| Formula | Case | Theory | Remark | Transition-state energy relative to that on the clean surface, both referenced to the gas phase [eV] |
|---|---|---|---|---|
| reaction CH3CH(CH3)OH* → CH3CH(CH3)O* + H* on Ru(0001) precovered with 2.9 TMM per nm² | 1.02 nm² cell, tmm: trimethylenemethane | r2SCAN+rVV10//rev-vdW-DF2 | the same calculation in rev-vdW-DF2 missed its lab check on clean surfaces' barriers; it binds differently on the clean surface | 0.80 |
| the reaction H2O2* → OOH* + H* on Ir(111) precovered with 2.9 CH2CHCH2 per nm² | 1.03 nm² cell | optB88-vdW//rev-vdW-DF2 | the same calculation in rev-vdW-DF2 missed its lab check on clean surfaces' barriers; it binds differently on the clean surface | 0.03 |
| reaction Mo((CH3)3CN)2(N(CH3)2)2* → Mo((CH3)3CN)2(CH3NCH2)(N(CH3)2)* + H* on Mo(321) precovered with 5.4 Si per nm² | supercell area of 1.67 nm² | RPBE//rev-vdW-DF2 | the clean surface's value is doubtful | 1.58 |